First-principles data

formula & theory & remark & rate constant k(25 °C) per path for hops along the step's lower edge [s⁻¹] & rate constant k(100 °C) per path for hops along the step's lower edge [s⁻¹] & rate constant k(250 °C) per path for hops along the step's lower edge [s⁻¹] & rate constant k(400 °C) per path for hops along the step's lower edge [s⁻¹] \\
\hline
a single Cu adatom at an A step (with a square microfacet) of Ir(111) & transition-state theory on r²SCAN+rVV10 & this method missed its lab check on barriers & 40 & 7300 & 2.7e+06 & 7.4e+07 \\
Cu self-adatom at a close-packed step on Cu(100), Mn impurities filling alternate edge positions & transition-state theory on r²SCAN+rVV10 with PBEsol's prefactor & this method missed its lab check on barriers; the added element's arrangement is assumed & 62000 & 2.3e+06 & 1.4e+08 & 1.3e+09 \\